Formula & Symmetry & Case & Theory & Result \\
\hline
Au3SbBi2 & - & (100) film, about 14 Å thick ({11-20} on the underlying hexagonal axes), with As for the outermost Bi & DFT-PBEsol & mean distance to the nearest neighbour 2.734 Å; height between the outermost atoms 10.76 Å; distance from a replaced site to the nearest atom of the rest of the film 2.580 Å \\
trigonal AlInAsSb (112̄0) surface & P3m1 & 10.8 Å thick film & DFT-HSE06 & mean distance to the nearest neighbour 2.577 Å; distance between the film's outermost nuclei 9.750 Å; shortest distance between two atoms 2.402 Å \\
orthorhombic Mo₆NbTa₅ (001) surface & Immm & 20.3 Å thick film & DFT-r2SCAN & mean distance to the nearest neighbour 2.757 Å; distance between the film's outermost nuclei 18.13 Å; shortest distance between two atoms 2.702 Å \\
Au5Ag6Ga & Immm & (001) surface, 6.0 Å film & DFT-r2SCAN & mean distance to the nearest neighbour 2.808 Å; distance between the film's outermost nuclei 4.067 Å; shortest distance between two atoms 2.714 Å \\